Simulation summary

We ran r²SCAN+rVV10 on InSe(0001) [P6<sub>3</sub>/mmc] deposited on orthorhombic Sr<sub>2</sub>Si(100) and found that its work of separation W<sub>sep</sub> is 0.58 J m⁻², its minimum atom–atom distance between film and substrate is 3.10 Å and its interface dipole (ID) is 1.93 eV.

When Ge covered by a-Mg<sub>0.8</sub>Hf<sub>0.2</sub>O<sub>0.87</sub>N<sub>0.22</sub> is calculated with dielectric-dependent PBE0 (remark: a learned potential made the glass; this method failed its lab check), the calculated E<sub>g</sub> (insulator) is 4.238 eV.

We ran HSE06 + SOC on the junction between Ga<sub>0.75</sub>In<sub>0.25</sub>N and Ga<sub>0.3125</sub>Al<sub>0.6875</sub>N grown on GaN(0001) and found that its conduction band offset E<sub>c</sub>(second layer) − E<sub>c</sub>(first layer) is 1.481 eV, its calculated band gap E<sub>g</sub> of the first layer is 2.295 eV and its calculated band gap E<sub>g</sub> of the second layer is 4.447 eV.

When β-Al0.25In0.25Ga1.5O3/β-Al0.5Ga1.5O3 on β-Al0.5Ga1.5O3(−201) is calculated with a dielectric-dependent hybrid + SOC, the conduction band offset E<sub>c</sub>(second layer) − E<sub>c</sub>(first layer) is 0.296 eV, the calculated band gap E<sub>g</sub> of the first layer is 5.115 eV and the calculated band gap E<sub>g</sub> of the second layer is 5.554 eV.

We ran r²SCAN with HSE06 band edges on CoSi2 on Si(110), with segregated Er (remark: this method failed its lab check; 4f levels left out) and found that its electron barrier height is 0.42 eV and its hole barrier height is 0.70 eV.

We ran r²SCAN+rVV10 with HSE06 band edges on orthorhombic CsS(010) on monoclinic Ba<sub>2</sub>Bi<sub>2</sub>O<sub>5</sub>(10-1) and found that its valence band offset E<sub>v</sub>(film) − E<sub>v</sub>(substrate) is 1.13 eV and its conduction band offset E<sub>c</sub>(film) − E<sub>c</sub>(substrate) is 1.10 eV.

When cubic Ni<sub>3</sub>Ge(100) deposited on orthorhombic Gd<sub>3</sub>GaO<sub>6</sub>(110) is calculated with r²SCAN+rVV10, the minimum atom–atom distance between film and substrate is 1.96 Å and the interface dipole (ID) is 2.13 eV.

When cubic TiN(100) deposited on hexagonal MnTe(10-10) is calculated with r²SCAN+rVV10, the minimum atom–atom distance between film and substrate is 3.11 Å and the interface dipole (ID) is -1.59 eV.